gaseous Cu(NMe2)2⁺ (cation of: bis(dimethylamido)copper) was studied in ωB97M-V//ωB97X-D3(BJ) (remark: a ground state's spin is unsure; spin-contaminated), where its spin multiplicity of the ground state equals 1. Within ωB97M-V//PBE0-D3(BJ), gaseous Ir(Me-amd)(cod) (Me-amd: N,N'-dimethylacetamidinato, cod: 1,5-cyclooctadiene) is found to have a ground-state spin multiplicity of 1. Within ωB97M-V//ωB97X-D3(BJ), gaseous Mo(MeCp)2⁺ (cation of: bis(methylcyclopentadienyl)molybdenum) is found to have a spin multiplicity of the ground state of 4. gaseous CoBr(CO)3 (name: bromotricarbonylcobalt) was studied in ωB97M-V//ωB97X-D3(BJ) (remark: a ground state's spin is unsure), where its spin multiplicity of the ground state equals 3. gaseous WHCl4⁺ (cation of: tetrachlorohydridotungsten) was studied in ωB97M-V//ωB97X-D3(BJ), where its spin multiplicity of the ground state equals 1. Within ωB97M-V//ωB97X-D3(BJ), gaseous FeCpH (name: (cyclopentadienyl)hydridoiron) is found to have a spin multiplicity of the ground state of 5. Within ωB97M-V//ωB97X-D3(BJ), gaseous CoMe(CO) (name: carbonyl(methyl)cobalt) is found to have a spin multiplicity of the ground state of 3. Within ωB97M-V//ωB97X-D3(BJ), gaseous MoCl3(NCMe)2⁺ (cation of: bis(acetonitrile)trichloromolybdenum) is found to have a spin multiplicity of the ground state of 3. Within ωB97M-V//ωB97X-D3(BJ), gaseous Sn(OEt)⁻ (anion of: ethoxotin) is found to have a spin multiplicity of the ground state of 3. gaseous W(C2Me2)(CO)5 (C2Me2: 2-butyne) was studied in ωB97M-V//PBE0-D3(BJ), where its ground-state spin multiplicity equals 1. gaseous NMe⁺ (rearranged, cation of: methylnitrogen) was studied in ωB97M-V//ωB97X-D3(BJ), where its spin multiplicity of the ground state equals 2. gaseous CuS (name: copper monosulfide) was studied in ωB97M-V//ωB97X-D3(BJ), where its spin multiplicity of the ground state equals 2. gaseous CoCl2(NHMe2)⁺ (cation of: dichloro(dimethylamine)cobalt) was studied in ωB97M-V//ωB97X-D3(BJ), where its spin multiplicity of the ground state equals 5. gaseous InMe(NiPr2)⁻ (anion of: (diisopropylamido)(methyl)indium) was studied in ωB97M-V//ωB97X-D3(BJ), where its spin multiplicity of the ground state equals 1. Within ωB97M-V//ωB97X-D3(BJ), gaseous Mo(CO)(NO)⁻ (anion of: carbonyl(nitrosyl)molybdenum) (remark: spin-contaminated) is found to have a spin multiplicity of the ground state of 1. Within ωB97M-V//ωB97X-D3(BJ), gaseous WMe⁺ (cation of: methyltungsten) is found to have a spin multiplicity of the ground state of 5.